beta-CSi, vacancy–O defect pair (v_Si–O_C), 3C polytype, charge -1, spin 1/2, about Cs symmetry, nucleus: C with 4 Si at 1.88 to 1.91 Å, 2.93 Å from the atom with the most spin; r2SCAN on HSE06 geometries (remark: in a test radical the isotropic part was over 25% off the all-electron value); carbon-13 contact hyperfine coupling: 17.2 MHz; dipolar ¹³C hyperfine coupling constant T (A∥ = a_iso + 2T): 3.48 MHz
cubic diamond (C), H–C defect pair (H_i–C_i), charge 0, spin 1/2, about Cs symmetry, nucleus: C with 4 C at 1.41 to 1.58 Å, 1.41 Å from the atom with the most spin; DD-PBE0 on HSE06 geometries; carbon-13 contact hyperfine coupling: -24.2 MHz; dipolar ¹³C hyperfine coupling constant T (A∥ = a_iso + 2T): -1.46 MHz; ∫(ρ↑ − ρ↓) dV over the atom's Voronoi cell: 0.000 electrons